DFT results

formula  space group  system  method  remark  result
Tm2SnTe (thulium tin telluride)  I41/amd, #141  -  DFT-r2SCAN  4f moments left out  net magnetic moment 0.00 μB/atom
wurtzstannite copper cadmium germanium sulfide  -  -  r2SCAN+rVV10  -  formation energy -0.52 eV/atom
orthorhombic La2CoO4  Cmce  -  r2SCAN+U  -  net magnetic moment 0.00 μB/atom
La2TlN (lanthanum thallium nitride)  Cmcm, #63  -  DFT-HSE06  -  computed band gap 0.00 eV
strontium chromate  P21/c, #14  -  HSE06 with spin-orbit coupling where it matters, over all directions  -  mean electron effective mass 8.57 m_e
WMo  Cmmm  (001) surface  the study of adsorption in BEEF-vdW (on RPBE's structures)  -  spread of the adsorption energy of O over BEEF-vdW's ensemble 0.21 eV; spread of the adsorption energy of N over BEEF-vdW's ensemble 0.19 eV; spread of the adsorption energy of N less that of O over BEEF-vdW's ensemble 0.26 eV
2H-SiC  P63mc  Pt on Si's site  r2SCAN, against HSE06's band edges  -  defect's donor level, below the conduction-band bottom 1.92 eV; defect's acceptor level, above the valence-band top 1.93 eV; defect's deepest level, from the nearer band edge 1.25 eV
Ac6NpO12 (actinium neptunium oxide)  R-3, #148  (0001) slab  DFT-r2SCAN  -  adsorption energy of whole H2O in the try's functional -0.80 eV
double perovskite Sr2ZnUO6  -  -  r2SCAN (on a learned potential's structures, which DFT didn't relax again where its forces were small, with any size correction from that potential's own relaxations)  here with no correction for the supercell's size  migration barrier for interstitial H in all three directions 0.302 eV
θ-tantalum mononitride  P-6m2, #187  dilute Cu solute  DFT-r2SCAN  -  heat of solution of Cu 2.68 eV; heat of solution of Cu at saturation 2.68 eV; change of volume by one atom of Cu -1.8 Å³; excess of the heat at saturation over that from the element 0.00 eV
corundum-type Mg4Ta2O9  -  Co at an interstitial site (Co_i)  the study of a defect (r2SCAN, against HSE06's band edges)  -  defect's formation energy in mid-gap, under the growth that favours it 1.62 eV; interstitial's formation energy in mid-gap, from its element 1.62 eV
CaCd3O4 (calcium cadmium oxide)  Cmmm, #65  -  DFT-r2SCAN  -  density 6.95 g/cm³; energy above competing phases 3 meV/atom; cohesive energy 3.84 eV/atom
Sr-Ag-In compound Sr3Ag2In3  Cmcm, #63  -  DFT-r2SCAN  -  bulk modulus 39 GPa
Mg2CdSe3  Cc  (010) surface, atoms: as cut, against: GaAs  r2SCAN+rVV10  -  semilocal ionisation energy 5.51 eV; semilocal electron affinity 3.05 eV
InAsO3  R-3, #148  -  HSE06+D3  -  volume 14.6 Å³/atom
HfZr2N4  Pnma  -  DFT-HSE06  -  computed band gap 0.64 eV